First-principles data

crystal & space group & system & functional & remark & result \\
\hline
SrYAuSe$_{3}$ (strontium yttrium gold selenide) & Cmcm, orthorhombic & - & HISS & - & hole effective mass (harmonic mean over directions) 0.431 m₀ \\
PbZn$_{4}$Te$_{2}$Se$_{3}$ & Cm, monoclinic & - & rev-vdW-DF2 & - & hole effective mass (harmonic mean over directions) 0.784 m₀ \\
NbMoGe$_{4}$ (niobium molybdenum germanide) & C2/m, monoclinic & - & WC & - & theoretical VBM–CBM gap 0.00 eV \\
Mg$_{2}$PN$_{3}$ & Cmc2$_{1}$, orthorhombic & biaxially strained by +2% in the (100) plane, cell otherwise fixed & hybrid DFT (HSE06) & - & theoretical minimum direct energy gap 5.655 eV \\
Ag$_{2}$ZnGa intermetallic & Cmmm, orthorhombic & - & hybrid DFT (HSE06) & doubtful: it relaxed to a cell whose proportions differ from the given one's by over 8% & lowest zone-center optical phonon frequency (negative if imaginary) 37.08 cm-1 \\
La$_{6}$Al$_{2}$NO & Fm$\bar{3}$m, cubic & - & DFT (r2SCAN) & - & formation energy -1.22 eV per atom \\
Sr4Y3Sc5O16 & Pm & - & hybrid DFT (HSE06) & - & V/N 13.2 A^3/atom \\
CdTiN2 & R-3m & - & WC & - & theoretical VBM–CBM gap 0.76 eV \\
MgBe$_{2}$Zn$_{2}$S$_{5}$ (magnesium beryllium zinc sulfide) & R3m, rhombohedral & - & hybrid DFT (HSE06) & - & theoretical VBM–CBM gap 3.96 eV \\
V2Ru3Zn & P4/mmm & -0.8% uniaxial strain along [001] & HSE12 & - & theoretical VBM–CBM gap 0.00 eV \\
CoNi2Cd3 & P4/mmm & - & DFT-PBEsol & - & DOS near E$_{F}$ (about ±0.2 eV) 0.674 states/eV per atom \\
BiGaSe$_{3}$ (bismuth gallium selenide) & R3m, rhombohedral & - & r²SCAN+rVV10 & - & V/N 25.4 A^3/atom \\